Computed values

When a (100) slab of Ag<sub>5</sub>Sn (space group C2/m) (9.5 Å film) is calculated with PET-OMAD-S (machine-learned potential), the specific surface energy is 0.81 J/m^2.
When a (010) slab of BiF<sub>5</sub>Sr (space group C2/c) (8.0 Å film) is calculated with DFT (PBEsol), the specific surface energy is 0.44 J/m^2.
When the (100) surface of Zr5FePt2 (space group Pbam) (10.7 Å film) is calculated with HISS (remark: doubtful: it includes the strain energy of another functional's geometry), the specific surface energy is 1.62 J/m^2.
When a (110) slab of FePd<sub>3</sub>Ti<sub>4</sub> (space group P4/mmm) (4.0 Å film) is calculated with PET-OMat-S (machine-learned potential), the specific surface energy is 1.70 J/m^2.
We ran DFT (PBEsol) on the (100) surface of Mo3IrPt2 (space group P2/m) (4.9 Å film) and found that its specific surface energy is 2.57 J/m^2.
When a (0001) slab of Au<sub>2</sub>PdZn<sub>2</sub> (space group R-3m) (9.5 Å film) is calculated with DFT (r2SCAN), the specific surface energy is 0.99 J/m^2.
When a (100) slab of Ba<sub>2</sub>InMg<sub>6</sub> (space group C2/m) (15.9 Å film) is calculated with optB88-vdW (remark: doubtful: it includes the strain energy of another functional's geometry), the specific surface energy is 0.52 J/m^2.
When a (100) slab of Al<sub>2</sub>GaIn<sub>2</sub>Sb<sub>5</sub> (space group I-4m2) (8.9 Å film) is calculated with PBEsol+D3 (remark: doubtful: it includes the strain energy of another functional's geometry), the specific surface energy is 0.68 J/m^2.
We ran DFT (r2SCAN) on a (110) slab of AlCoIrMn (space group F-43m) (6.2 Å film) (remark: doubtful) and found that its specific surface energy is 2.29 J/m^2.
When a (110) slab of RuV<sub>5</sub>W<sub>4</sub> (space group P4/mmm) (8.6 Å film) is calculated with r²SCAN+D3(BJ)-ATM, the specific surface energy is 3.44 J/m^2.
When a (010) slab of As<sub>2</sub>Ca (space group P2<sub>1</sub>/m) (9.4 Å film) is calculated with WC (remark: doubtful: it includes the strain energy of another functional's geometry), the specific surface energy is 0.79 J/m^2.
When a (101) slab of BaFe<sub>2</sub>O<sub>6</sub>Sr<sub>2</sub> (space group I4/mmm) (11.3 Å film) is calculated with rigid-ion Morse (force field) (remark: not the ground state), the specific surface energy is 1.02 J/m^2.
We ran hybrid DFT (HSE06) on a (11-20) slab of Ca<sub>3</sub>InO (space group P6<sub>3</sub>/mmc) (6.8 Å film) (remark: doubtful: it includes the strain energy of another functional's geometry) and found that its specific surface energy is 0.83 J/m^2.
When a (100) slab of D022-Ni<sub>3</sub>Ti (7.1 Å film) is calculated with DFT (PBEsol), the specific surface energy is 2.76 J/m^2.
When a (010) slab of AuSc<sub>4</sub>Se<sub>3</sub> (space group P2/c) (7.7 Å film) is calculated with optB88-vdW (remark: doubtful: it includes the strain energy of another functional's geometry), the specific surface energy is 1.47 J/m^2.
We ran DFT (PBEsol) on the (010) surface of Cd2HgS3 (space group Cmc21) (10.8 Å film) and found that its specific surface energy is 0.32 J/m^2.
When a (110) slab of Bi<sub>2</sub>MgSn (space group I-42d) (7.1 Å film) is calculated with PBEsol+D3(BJ) (remark: doubtful: it includes the strain energy of another functional's geometry), the specific surface energy is 0.60 J/m^2.
When a (10-10) slab of In<sub>2</sub>MgRh<sub>3</sub> (space group P-3m1) (7.7 Å film) is calculated with HISS (remark: doubtful: it includes the strain energy of another functional's geometry), the specific surface energy is 2.03 J/m^2.
When a (010) slab of Au<sub>6</sub>In<sub>3</sub>Sb<sub>2</sub> (space group P2<sub>1</sub>/c) (11.3 Å film) is calculated with DFT (r2SCAN), the specific surface energy is 0.47 J/m^2.
When the (10-10) surface of BaRh2In (space group R-3m) (6.7 Å film) is calculated with hybrid DFT (HSE06) (remark: doubtful: it includes the strain energy of another functional's geometry), the specific surface energy is 1.08 J/m^2.
We ran SG4 on a (110) slab of MgNi<sub>4</sub>Sc<sub>5</sub> (space group P4/mmm) (8.9 Å film) (remark: doubtful: it includes the strain energy of another functional's geometry) and found that its specific surface energy is 1.39 J/m^2.
We ran DFT (r2SCAN) on a (100) slab of SSeTeZn<sub>3</sub> (space group Imm2) (4.0 Å film) and found that its specific surface energy is 0.31 J/m^2.
We ran DFT (PBEsol) on a (001) slab of GaMnSn (space group I4/mmm) (6.1 Å film) and found that its specific surface energy is 0.96 J/m^2.
When the (100) surface of LaRhPdGa2 (space group P4/nmm) (6.5 Å film) is calculated with PET-OMat-S (machine-learned potential), the specific surface energy is 1.08 J/m^2.